Calculated properties

Crystal & Space group & Functional & Result \\
\hline
Ca2BiInO6 & P21/c & r2SCAN & heat capacity per unit mass at constant volume and 298 K 0.407 J/(g K) \\
Na$_2$SrP$_4$O$_{12}$ & No. 125 & r2SCAN & root mean square atomic displacement (Na, ∥ c, 298 K) 0.144 Å; rms thermal displacement of Na atoms normal to the c axis at 298 K 0.152 Å; root mean square atomic displacement (Sr, ∥ c, 298 K) 0.090 Å; rms thermal displacement of Sr atoms normal to the c axis at 298 K 0.078 Å; root mean square atomic displacement (P, ∥ c, 298 K) 0.081 Å; rms thermal displacement of P atoms normal to the c axis at 298 K 0.075 Å \\